monoclinic ZrO2, iron atom occupying a zirconium lattice site (Fe_{Zr}) by r²SCAN -> distance from the Fe atom to its nearest neighbour, O (charge +2) 1.78 Å, displacement of the Fe atom from the lattice site (charge +2) 0.30 Å